Simulation summary

Within DFT-PBEsol, CdAl (Fd-3m) (remark: doubtful) is found to have a density of states within about 0.2 eV of the Fermi level of 0.359 states/eV per atom. Within DFT-PBEsol, Bi2IO4Pr (P4/mmm, #123) (-1% [100] uniaxial strain) is found to have a density of states within about 0.2 eV of the Fermi level of 1.046 states/eV per atom, a spin polarisation near the Fermi level of 97.02 %, a largest spin moment on one atom of 1.795 μB, an energy relative to the unstrained cell of 0.626 meV/atom and a uniaxial stress, positive in tension of -1.117 GPa. HgPbTe2 (P4/mmm, #123) (using the CdHgTe2 cell parameters) was studied in PBEsol+D3(BJ) (remark: doubtful), where its density of states within about 0.2 eV of the Fermi level equals 0.413 states/eV per atom and its mean Fermi velocity equals 6.251 10⁵ m/s. ordered ReS1.5Te0.5 (P3m1, #156) was studied in PBE+D3(BJ), where its density of states within about 0.2 eV of the Fermi level equals 0.685 states/eV per atom, its spin polarisation near the Fermi level equals 19.56 % and its largest spin moment on one atom equals 0.471 μB. rutile tungsten(IV) oxide was studied in WC, where its density of states within about 0.2 eV of the Fermi level equals 0.253 states/eV per atom. InGaAs2 (P4/mmm) was studied in PW91, where its density of states within about 0.2 eV of the Fermi level equals 0.397 states/eV per atom and its mean Fermi velocity equals 8.491 10⁵ m/s. AsFW (P-6m2, #187) was studied in LDA (VWN), where its density of states within about 0.2 eV of the Fermi level equals 0.912 states/eV per atom. Within DFT-PBEsol, TaW3 (Ama2, #40) is found to have a density of states within about 0.2 eV of the Fermi level of 0.647 states/eV per atom. MoO6Re (P4mm, #99) (using the WMoO6 cell parameters) was studied in DFT-PBEsol, where its density of states within about 0.2 eV of the Fermi level equals 0.197 states/eV per atom. Within DFT-PBEsol, NiPd (Pmmn, #59) is found to have a density of states within about 0.2 eV of the Fermi level of 1.582 states/eV per atom, a mean Fermi velocity of 2.306 10⁵ m/s, a spin polarisation near the Fermi level of -78.04 %, a largest spin moment on one atom of 0.784 μB, a Drude plasma energy (mean over directions) of 6.099 eV and a resistivity times mean free path, ρλ (mean over directions) of 5.680 10⁻¹⁶ Ω m². NiPdTe4 (P2/m, #10) (-1.5% biaxial strain parallel to (001)) was studied in vdW-DF-C09, where its density of states within about 0.2 eV of the Fermi level equals 0.492 states/eV per atom, its energy relative to the unstrained cell equals 3.162 meV/atom and its mean in-plane stress, positive in tension equals -1.623 GPa. Within DFT-PBEsol, AlCuNiRu (P4mm, #99) (+2% [001] uniaxial strain) is found to have a density of states within about 0.2 eV of the Fermi level of 0.973 states/eV per atom, a mean Fermi velocity of 2.633 10⁵ m/s and an energy relative to the unstrained cell of 1.523 meV/atom. AgCuCoSn (F-43m) (at 5 GPa) was studied in DFT-PBEsol, where its density of states within about 0.2 eV of the Fermi level equals 0.709 states/eV per atom and its mean Fermi velocity equals 4.703 10⁵ m/s. Au2NiPdSn4 (P-3m1, #164) (+2.4% biaxial strain parallel to (0001)) was studied in DFT-PBEsol, where its density of states within about 0.2 eV of the Fermi level equals 0.455 states/eV per atom, its energy relative to the unstrained cell equals 9.745 meV/atom and its mean in-plane stress, positive in tension equals 3.323 GPa. Within DFT-PBE, Ni3PbS2Sn (R-3m, #166) ((0001) biaxial strain, ε_∥ = +3%, ε_⊥ = 0) is found to have a density of states within about 0.2 eV of the Fermi level of 0.486 states/eV per atom, an energy relative to the unstrained cell of 13.04 meV/atom and a mean in-plane stress, positive in tension of 3.686 GPa. Within DFT (r2SCAN), Hf2N4TiV (P4mm, #99) is found to have a density of states within about 0.2 eV of the Fermi level of 0.494 states/eV per atom.